Calculated properties

4H-silicon carbide, (F_i + Sc_Si) complex, 4H polytype, charge -1, spin 1/2, on the quasi-cubic site of Si, about C1 symmetry, nucleus: F with 3 Si at 1.88 to 2.14 Å and 1 Sc at 2.11 Å, part of the defect, 2.21 Å from the atom with the most spin
functional: r²SCAN on HSE06 geometries
remark: this charge is never the stable one; in a test radical the isotropic part was over 25% off the all-electron value
isotropic ¹⁹F hyperfine coupling constant: 48.2 MHz
anisotropic ¹⁹F hyperfine constant b (A∥ = a + 2b): 39.6 MHz

anatase-type TiO2 with 2 substitutional W and 1 vacancy, all on the Ti sublattice, per 16-formula-unit cell, lowest arrangement found, stress-free, space group C2, the ideal anatase cell's axes a ≤ b, single domain at 0 K and fixed strain
functional: DFT-LDA
remark: the same calculation in r2SCAN+rVV10 missed its lab check
ε_r along b between E = −1 and +1 MV/cm: 51.9
change in b-axis polarization from 0 to 1 MV/cm, for the stiffer sign of the field: 4.50 μC/cm2
b-axis energy storage density (ESD) at 1 MV/cm in the stiffer sense: 2.24 J/cm³
field-induced polarization at 1 MV/cm along b in the softer sense: 4.51 μC/cm2
W_st (1 MV/cm, E ∥ b, softer sense): 2.24 J/cm³

decomposition of adsorbed Zn(C2H5)2 to adsorbed Zn(C2H5) and C2H5 over the iridium (111) surface with 4.8 preadsorbed C2H5 per square nanometer, 1.03 nm² cell
functional: harmonic transition-state theory on optB88-vdW//rev-vdW-DF2
remark: the same calculation in rev-vdW-DF2 missed its lab check on clean surfaces' barriers; may be too fast, as any rise to the separated fragments isn't counted
base-10 logarithm of the reaction probability per incident gas molecule at 300 °C, if not blocked by the layer: -0.4

iridium monosilicide (Pnma), MnP-type structure, axes b < a < c, in tension along [010], other stresses relaxed
functional: r2SCAN meta-GGA
remark: past the first instability in r2SCAN
transverse strain perpendicular to the loading direction and to [100] at 30% tensile strain: -17.4 %

Si-O scission of Si(CF3)(OH)2-OSiH3 by H2O aided by H3PO4 in water, modelling a low-k film or a silane-derived monolayer, 3 further explicit waters, etchant at 1 mol/L, associative path
functional: r²SCAN-D4/SMD//B3LYP-D4
remark: this method missed its lab check
G(INT3, adduct) − G(separated reactants) at 25 °C: 41.3 kJ/mol
ΔG(isolated reactants → Si–O cleavage TS4) at 25 °C: 43.9 kJ/mol
G(product complex) − G(separated reactants) at 25 °C: 18.0 kJ/mol

elementary step SiH3CH3* → SiH2CH3* + H* on the Co/Si-terminated CoSi(100) surface precovered by 2.6 acac nm⁻², 1.56 nm² cell, acac: acetylacetonate
functional: RPBE//rev-vdW-DF2
remark: it binds differently on the clean surface; the clean surface's cell may differ in width; the top lies below the separated reactants or products
change in transition-state energy from the clean surface, with both energies relative to the gas: 0.67 eV

hydroxylated (001) face of anatase-phase TiO2 bearing 4.7 terminal OH groups per square nanometer, adsorbed product of the step O-H* + AlMe3 → O-AlMe2* + CH4, coverage 0.78 per nm²
functional: r²SCAN on r²SCAN+rVV10 geometries
remark: the real surface's full reconstruction is left out; the product may have lower forms
ΔVL on adsorption with respect to the adsorbate-free substrate: 0.23 eV

gaseous GaMe2(AsH3), name: (arsine)dimethylgallium
functional: binary-encounter-Bethe (BEB) theory on G0W0 levels//ωB97X-D3(BJ)
remark: not checked against measurements
total ionisation cross section σ_ion for 50 eV electrons: 15.8 Å²
total ionisation cross section σ_ion for 70 eV electrons: 16.1 Å²
total ionisation cross section σ_ion for 100 eV electrons: 15.2 Å²
total ionisation cross section σ_ion for 200 eV electrons: 11.8 Å²
total ionisation cross section σ_ion for 500 eV electrons: 6.93 Å²
total ionisation cross section σ_ion for 1000 eV electrons: 4.26 Å²

vacancy-compensated Ga-doped Hf0.25Zr0.75O2 (monoclinic, P21/c) with 6.25% Ga on cation sites and 1.56% vacancies on O sites, stress-free, one quasi-random Zr23Hf7Ga2O63 cell
functional: r2SCAN meta-GGA
remark: not checked against measurements
calculated band gap E_g (counting any defect levels): 4.19 eV

V_N + 2H defect close to the Al2SiO5/GaN(0001) interface, 1.5 Å into the GaN from interface 1, the Ga face, (0001), of GaN against Al2SiO5
functional: HISS
remark: one site in one model; a metastable level in HSE06; its depth differs with its charge; the same calculation in HSE06 missed its lab check
E_t − E_v (+1/0), GaN: 3.71 eV
E_t − E_v (0/-1), GaN: 3.49 eV

reaction Hf(CH3)(Cp)* → Hf(Cp)* + CH3* on Si-terminated HfSi(210) (axes b < c < a)
functional: r²SCAN+rVV10//rev-vdW-DF2
remark: the same calculation in rev-vdW-DF2 missed its lab check
activation energy from the adsorbed reactant: 1.60 eV

wurtzite gallium(III) nitride, (H_i + Li_Ga) complex, charge 0, spin 1/2, about Cs symmetry, nucleus: Ga with 4 N at 1.94 to 1.95 Å, 3.53 Å from the atom with the most spin
functional: DD-PBE0 on HSE06 geometries
e²qQ/h for ⁶⁹Ga: -1.74 MHz
N↑ − N↓ in the atom's Voronoi cell: -0.002 electrons